Simulation summary

Q: What does GGA-PBE give for MgCuSe2 [#156]?
A: The DOS at E_F is 0.606 states/eV per atom and the average electron speed at the Fermi level is 3.208 10⁵ m/s.

Task: estimate the LDA result for PO2 [#225].
Answer: DOS at E_F 0.360 states/eV per atom and average electron speed at the Fermi level 5.116 10⁵ m/s

Q: What does rev-vdW-DF2 give for Sn2PI [#26]?
A: The DOS at E_F is 0.246 states/eV per atom.

Q: What does GGA-PBE give for Sr2NbTiO6 [#123] (P = 12 GPa)?
A: The DOS at E_F is 0.208 states/eV per atom.

Task: estimate the r²SCAN+rVV10 result for TiSSe [#164] (fixed MoSSe cell).
Answer: DOS at E_F 0.193 states/eV per atom

Q: What does LDA give for FeNbSe4 [#8] (biaxial ε_∥ = -0.5%, (100) plane)?
A: The DOS at E_F is 0.371 states/eV per atom.

Q: What does GGA-PBE give for IrTe2 [P-3m1]?
A: The DOS at E_F is 0.706 states/eV per atom and the average electron speed at the Fermi level is 4.946 10⁵ m/s.

Q: What does GGA-PBEsol give for TiCoCu2 [#99]?
A: The DOS at E_F is 0.474 states/eV per atom and the average electron speed at the Fermi level is 3.365 10⁵ m/s.